Simulation summary

AlNbO$_{4}$(001) with a HfS$_{2}$(0001) overlayer
functional: r²SCAN+rVV10 with HSE06 band edges
valence band offset of HfS$_{2}$ with respect to AlNbO$_{4}$: 1.40 eV
conduction band offset of HfS$_{2}$ with respect to AlNbO$_{4}$: -1.86 eV

CsBr(110) with an Y$_{3}$TaO$_{7}$(100) overlayer
functional: r²SCAN+rVV10 with HSE06 band edges
valence band offset of Y$_{3}$TaO$_{7}$ with respect to CsBr: 0.0960 eV
conduction band offset of Y$_{3}$TaO$_{7}$ with respect to CsBr: -0.405 eV

tetragonal BaTiO$_{3}$(100) with a Zn$_{3}$P$_{2}$(001) overlayer
functional: r²SCAN+rVV10 with HSE06 band edges
valence band offset of Zn$_{3}$P$_{2}$ with respect to BaTiO$_{3}$: 2.94 eV
conduction band offset of Zn$_{3}$P$_{2}$ with respect to BaTiO$_{3}$: 0.827 eV

rhombohedral Al$_{2}$O$_{3}$(01$\bar{1}$2) with a CdCN$_{2}$(01$\bar{1}$2) overlayer
functional: r²SCAN+rVV10 with HSE06 band edges
valence band offset of CdCN$_{2}$ with respect to Al$_{2}$O$_{3}$: 1.81 eV
conduction band offset of CdCN$_{2}$ with respect to Al$_{2}$O$_{3}$: -2.79 eV

La$_{2}$SiO$_{5}$(100) with a Nb$_{2}$O$_{5}$(111) overlayer
functional: r²SCAN+rVV10 with HSE06 band edges
valence band offset of Nb$_{2}$O$_{5}$ with respect to La$_{2}$SiO$_{5}$: -0.707 eV
conduction band offset of Nb$_{2}$O$_{5}$ with respect to La$_{2}$SiO$_{5}$: -2.84 eV

CuGaSe$_{2}$(110) with a SrAu$_{2}$O$_{4}$(110) overlayer
functional: r²SCAN+rVV10 with HSE06 band edges
valence band offset of SrAu$_{2}$O$_{4}$ with respect to CuGaSe$_{2}$: -1.48 eV
conduction band offset of SrAu$_{2}$O$_{4}$ with respect to CuGaSe$_{2}$: 0.282 eV

P-3m1 La2O2S(01-11) on F-43m InSb(110)
functional: r²SCAN+rVV10 with HSE06 band edges
valence band offset of La$_{2}$O$_{2}$S with respect to InSb: -1.86 eV
conduction band offset of La$_{2}$O$_{2}$S with respect to InSb: 2.13 eV

tetragonal HfO$_{2}$(101) with a Li$_{2}$Se(111) overlayer
functional: r²SCAN+rVV10 with HSE06 band edges
valence band offset of Li$_{2}$Se with respect to HfO$_{2}$: 2.51 eV
conduction band offset of Li$_{2}$Se with respect to HfO$_{2}$: -0.113 eV

Cu$_{3}$VS$_{4}$(110) with an Y$_{2}$MoO$_{6}$(010) overlayer
functional: r²SCAN+rVV10 with HSE06 band edges
valence band offset of Y$_{2}$MoO$_{6}$ with respect to Cu$_{3}$VS$_{4}$: -2.37 eV
conduction band offset of Y$_{2}$MoO$_{6}$ with respect to Cu$_{3}$VS$_{4}$: -1.04 eV

R3m KNO3(11-20) on P42/mnm MgF2(110)
functional: r²SCAN+rVV10 with HSE06 band edges
valence band offset of KNO$_{3}$ with respect to MgF$_{2}$: 1.87 eV
conduction band offset of KNO$_{3}$ with respect to MgF$_{2}$: -2.71 eV

SrS(100) with an AgSbF$_{6}$(100) overlayer
functional: r²SCAN+rVV10 with HSE06 band edges
valence band offset of AgSbF$_{6}$ with respect to SrS: -2.43 eV
conduction band offset of AgSbF$_{6}$ with respect to SrS: -2.51 eV

Cm AlGa3N4(010) [wurtzite (11-20)] on I41/amd ZrSiO4(110)
functional: r²SCAN+rVV10 with HSE06 band edges
valence band offset of AlGa$_{3}$N$_{4}$ with respect to ZrSiO$_{4}$: 2.47 eV
conduction band offset of AlGa$_{3}$N$_{4}$ with respect to ZrSiO$_{4}$: -0.283 eV